compound & space group & case & method & remark & computed bandgap [eV] & observed \\
\hline
β-cristobalite-type germanium dioxide & I$\bar{4}$2d, tetragonal & (110) surface plane, film thickness 9.0 Å & PBE0@PBE & - & 4.99 & bulk GeO2 (rutile, P42/mnm): optical gap 5.35 eV (direct-allowed transition) \\
Tl2Se5 & C2/m & (110) surface, 12.3 Å film & HSE06 & - & 1.49 & - \\
Hf-Mo-Ru compound Hf$_2$MoRu & P4/mmm, tetragonal & (110) surface plane, film thickness 4.6 Å & HSEsol & - & 0.00 & - \\
ThAsS & P4/nmm & (101) surface, 7.2 Å film & HSE06 & - & 0.00 & - \\
Sr2Ti2As2OF2 & I4/mmm & (100) surface, 4.0 Å film & r2SCAN & doubtful: the gap is so narrow that the bands may be crossed or inverted & 0.12 & - \\
AlB2-type magnesium diboride & - & (10$\bar{1}$1) surface plane, film thickness 6.3 Å & HSEsol & - & 0.00 & bulk MgB2 (P6/mmm): band gap 0 eV (a metal, no gap) \\
MoPt$_2$Si$_2$Ge & Pmc2$_1$, orthorhombic & - & TM & - & 0.00 & - \\
cesium indium bromide (CsInBr$_2$) & C2/c, monoclinic & (001) surface plane, film thickness 16.7 Å & r2SCAN & - & 2.56 & - \\